PBEsol run on diffusion of the pair of substitutional C and a vacancy on N sites along the Σ5 (210)[001] symmetric tilt grain boundary in rock-salt TiN (remark: not checked against measurements) finished: segregation energy from the same defect in bulk TiN (negative if bound) = -0.03 eV